{"compound": "NbAl3", "space_group": "I4/mmm", "system": "N at an interstitial site, under 1 bar of N2, if no compound forms", "method": "r²SCAN+rVV10 on rescaled r²SCAN geometries", "remark": "not checked against measurements", "log10 of the solubility in N atoms per host atom (100 °C)": -12.6, "log10 of the solubility in N atoms per host atom (400 °C)": -9.1, "log10 of the solubility in N atoms per host atom (800 °C)": -7.4}
{"compound": "Ni2Al3", "space_group": "P-3m1", "system": "N at an interstitial site, under 1 bar of N2, if no compound forms", "method": "r²SCAN", "remark": "not checked against measurements; the lowest interstitial has a host atom off its site, which may take a high barrier to reach; in the undisturbed crystal it would dissolve less, bind to vacancies more strongly and perhaps move faster", "log10 of the solubility in N atoms per host atom (100 °C)": -12.9, "log10 of the solubility in N atoms per host atom (400 °C)": -8.8, "log10 of the solubility in N atoms per host atom (800 °C)": -6.8}